First-principles data

r²SCAN run on MgZnS2 (I-42d), temperature: 300 finished: lattice thermal conductivity in its best direction at 300 K by the Boltzmann equation in r2SCAN = 15.42 W/(m K), mean lattice thermal conductivity with one isotope of each element at 300 K by the Boltzmann equation in r2SCAN = 15.20 W/(m K), share of the heat-carrying phonons' scattering that is by four-phonon collisions at 300 K by the Boltzmann equation in r2SCAN = 8.6 %, free path beyond which half of the heat is carried at 300 K by the Boltzmann equation in r2SCAN = 213.3 nm, lattice thermal conductivity along a at 300 K by the Boltzmann equation in r2SCAN = 14.37 W/(m K), lattice thermal conductivity along b at 300 K by the Boltzmann equation in r2SCAN = 14.37 W/(m K)
r²SCAN run on KAuO2 (Cmce) finished: lattice thermal conductivity in its best direction at 300 K by the Boltzmann equation in r2SCAN = 3.99 W/(m K)
r²SCAN run on BaMg₆Si₂As₂ (I4/mmm), temperature: 300 finished: lattice thermal conductivity in its best direction at 300 K by the Boltzmann equation in r2SCAN = 2.86 W/(m K), mean lattice thermal conductivity with one isotope of each element at 300 K by the Boltzmann equation in r2SCAN = 2.21 W/(m K), share of the heat-carrying phonons' scattering that is by four-phonon collisions at 300 K by the Boltzmann equation in r2SCAN = 16.0 %, free path beyond which half of the heat is carried at 300 K by the Boltzmann equation in r2SCAN = 4.1 nm, lattice thermal conductivity along a at 300 K by the Boltzmann equation in r2SCAN = 2.86 W/(m K), lattice thermal conductivity along b at 300 K by the Boltzmann equation in r2SCAN = 2.86 W/(m K)
r²SCAN run on AlRhO3 (R3m), temperature: 300 finished: lattice thermal conductivity in its best direction at 300 K by the Boltzmann equation in r2SCAN = 111.93 W/(m K), mean lattice thermal conductivity with one isotope of each element at 300 K by the Boltzmann equation in r2SCAN = 90.58 W/(m K), share of the heat-carrying phonons' scattering that is by four-phonon collisions at 300 K by the Boltzmann equation in r2SCAN = 1.9 %, free path beyond which half of the heat is carried at 300 K by the Boltzmann equation in r2SCAN = 116.8 nm, lattice thermal conductivity along a at 300 K by the Boltzmann equation in r2SCAN = 111.93 W/(m K), lattice thermal conductivity along b at 300 K by the Boltzmann equation in r2SCAN = 111.93 W/(m K)
r²SCAN run on beryllium aluminum oxide (BeAl₂O₄) (Fd-3m), temperature: 300, grain: 20 finished: lattice thermal conductivity in its best direction at 300 K by the Boltzmann equation in r2SCAN = 34.95 W/(m K), mean lattice thermal conductivity with one isotope of each element at 300 K by the Boltzmann equation in r2SCAN = 35.14 W/(m K), share of the heat-carrying phonons' scattering that is by four-phonon collisions at 300 K by the Boltzmann equation in r2SCAN = 4.0 %, free path beyond which half of the heat is carried at 300 K by the Boltzmann equation in r2SCAN = 48.2 nm, lattice thermal conductivity along a at 300 K by the Boltzmann equation in r2SCAN = 34.95 W/(m K), lattice thermal conductivity along b at 300 K by the Boltzmann equation in r2SCAN = 34.95 W/(m K); vs expt.: BeAl2O4 (Pnma): thermal conductivity 23 W/(m K) (single crystal, undoped)
r²SCAN run on jadeite (NaAlSi₂O₆), temperature: 300 finished: lattice thermal conductivity in its best direction at 300 K by the Boltzmann equation in r2SCAN = 12.26 W/(m K), mean lattice thermal conductivity with one isotope of each element at 300 K by the Boltzmann equation in r2SCAN = 9.54 W/(m K), share of the heat-carrying phonons' scattering that is by four-phonon collisions at 300 K by the Boltzmann equation in r2SCAN = 8.1 %, free path beyond which half of the heat is carried at 300 K by the Boltzmann equation in r2SCAN = 35.1 nm, lattice thermal conductivity along a at 300 K by the Boltzmann equation in r2SCAN = 8.07 W/(m K), lattice thermal conductivity along b at 300 K by the Boltzmann equation in r2SCAN = 8.24 W/(m K); vs expt.: thermal conductivity 5.6 W/(m K) (jadeite, 298 K, average of literature measurements, mostly 20-35 C)
r²SCAN+rVV10 run on NaGaSb4 (Pnma), temperature: 300 finished: lattice thermal conductivity in its best direction at 300 K by the Boltzmann equation in r2SCAN = 1.50 W/(m K), mean lattice thermal conductivity with one isotope of each element at 300 K by the Boltzmann equation in r2SCAN = 0.80 W/(m K), share of the heat-carrying phonons' scattering that is by four-phonon collisions at 300 K by the Boltzmann equation in r2SCAN = 17.4 %, free path beyond which half of the heat is carried at 300 K by the Boltzmann equation in r2SCAN = 8.0 nm, lattice thermal conductivity along a at 300 K by the Boltzmann equation in r2SCAN = 0.47 W/(m K), lattice thermal conductivity along b at 300 K by the Boltzmann equation in r2SCAN = 1.50 W/(m K)
r²SCAN+rVV10 run on Be₃TeSe₂ (Cmc2₁), temperature: 300 finished: lattice thermal conductivity in its best direction at 300 K by the Boltzmann equation in r2SCAN = 44.53 W/(m K), mean lattice thermal conductivity with one isotope of each element at 300 K by the Boltzmann equation in r2SCAN = 67.85 W/(m K), share of the heat-carrying phonons' scattering that is by four-phonon collisions at 300 K by the Boltzmann equation in r2SCAN = 5.8 %, free path beyond which half of the heat is carried at 300 K by the Boltzmann equation in r2SCAN = 168.8 nm, lattice thermal conductivity along a at 300 K by the Boltzmann equation in r2SCAN = 36.70 W/(m K), lattice thermal conductivity along b at 300 K by the Boltzmann equation in r2SCAN = 39.36 W/(m K)
r²SCAN+rVV10 run on GeSb2Te (R3m), temperature: 300 finished: lattice thermal conductivity in its best direction at 300 K by the Boltzmann equation in r2SCAN = 4.53 W/(m K), mean lattice thermal conductivity with one isotope of each element at 300 K by the Boltzmann equation in r2SCAN = 3.41 W/(m K), share of the heat-carrying phonons' scattering that is by four-phonon collisions at 300 K by the Boltzmann equation in r2SCAN = 16.2 %, free path beyond which half of the heat is carried at 300 K by the Boltzmann equation in r2SCAN = 23.7 nm, lattice thermal conductivity along a at 300 K by the Boltzmann equation in r2SCAN = 4.53 W/(m K), lattice thermal conductivity along b at 300 K by the Boltzmann equation in r2SCAN = 4.53 W/(m K)
r²SCAN run on Tl₂GaSn(AsO₄)₃ (P2₁3), temperature: 300 finished: lattice thermal conductivity in its best direction at 300 K by the Boltzmann equation in r2SCAN = 1.06 W/(m K), mean lattice thermal conductivity with one isotope of each element at 300 K by the Boltzmann equation in r2SCAN = 1.06 W/(m K), share of the heat-carrying phonons' scattering that is by four-phonon collisions at 300 K by the Boltzmann equation in r2SCAN = 21.6 %, free path beyond which half of the heat is carried at 300 K by the Boltzmann equation in r2SCAN = 32.7 nm, lattice thermal conductivity along a at 300 K by the Boltzmann equation in r2SCAN = 1.06 W/(m K), lattice thermal conductivity along b at 300 K by the Boltzmann equation in r2SCAN = 1.06 W/(m K)
r²SCAN run on In₃O₃N (R-3m), temperature: 300 finished: lattice thermal conductivity in its best direction at 300 K by the Boltzmann equation in r2SCAN = 20.56 W/(m K), mean lattice thermal conductivity with one isotope of each element at 300 K by the Boltzmann equation in r2SCAN = 19.33 W/(m K), share of the heat-carrying phonons' scattering that is by four-phonon collisions at 300 K by the Boltzmann equation in r2SCAN = 6.4 %, free path beyond which half of the heat is carried at 300 K by the Boltzmann equation in r2SCAN = 215.0 nm, lattice thermal conductivity along a at 300 K by the Boltzmann equation in r2SCAN = 18.68 W/(m K), lattice thermal conductivity along b at 300 K by the Boltzmann equation in r2SCAN = 18.68 W/(m K)
r²SCAN+rVV10 run on CdAsP (Pna21), temperature: 300 finished: lattice thermal conductivity in its best direction at 300 K by the Boltzmann equation in r2SCAN = 6.26 W/(m K), mean lattice thermal conductivity with one isotope of each element at 300 K by the Boltzmann equation in r2SCAN = 5.97 W/(m K), share of the heat-carrying phonons' scattering that is by four-phonon collisions at 300 K by the Boltzmann equation in r2SCAN = 9.4 %, free path beyond which half of the heat is carried at 300 K by the Boltzmann equation in r2SCAN = 261.5 nm, lattice thermal conductivity along a at 300 K by the Boltzmann equation in r2SCAN = 6.26 W/(m K), lattice thermal conductivity along b at 300 K by the Boltzmann equation in r2SCAN = 5.28 W/(m K)